According to DFT (r2SCAN), a Ga atom (bonded to 4 O; 3.67 Å from the defect) at an O vacancy holding one H (charge -1; as H on metal; the missing O was bonded to 1 In and 3 Ga; nearest metals Ga at 2.0 Å, Ga at 2.2 Å, Ga at 2.5 Å, In at 2.5 Å and In at 2.9 Å) in amorphous-phase InGaZnO4 (remark: not checked against measurements; a learned potential made the glass; metals trap two of the electrons, and in HSE06 such forms are almost never as stable as charge +1; without the cell's charged background, about 0.2 eV higher per unit of positive charge; with the core hole its sign may differ) has an initial-state Ga 1s binding-energy shift (relative to its element's mean in the defect-free film) of 0.23 eV and an initial-state Ga 1s binding-energy shift (relative to the same atom without the defect) of 0.06 eV.